Simulation summary

Formula	Space group	Case	Theory	Result
BiZn16Mg7As16	C2/m	-	r2SCANh	computed bandgap energy 0.00 eV
Zr5Sb3S	P63/mcm	(11-22)-oriented surface	r2SCAN+rVV10	vacuum work function 3.85 eV
Co3Y2Si	R-3m	(0001)-oriented surface	r2SCAN meta-GGA	vacuum work function 2.41 eV
CuLaTeS	P21/c	-	the study of doping limits (r2SCAN, against HSE06's band edges)	n-type doping limit (E_CBM − EF) 0.321 eV; p-type pinning energy relative to the VBM -0.35 eV
SnPd2BaSb	P21/m	(11-1)-oriented surface	r2SCAN meta-GGA	surface energy σ 0.78 J/m^2
WAl5	P6322	(10-10) surface	r2SCAN meta-GGA	surface energy σ 1.71 J/m^2
LaCa3P3	R3c	-	r2SCAN meta-GGA	ρ 3.37 g/cm³; formation energy with respect to competing phases 6 meV/atom; energy of cohesion 4.38 eV/atom
SrSI	C2/m	P_{S}	r2SCAN+rVV10, against HSE06's band edges	deepest defect energy level (above the VBM or below the CBM, whichever is closer) 1.81 eV; depth of the donor charge transition level from the CBM 2.42 eV; depth of the impurity acceptor level above the top of the valence band 1.87 eV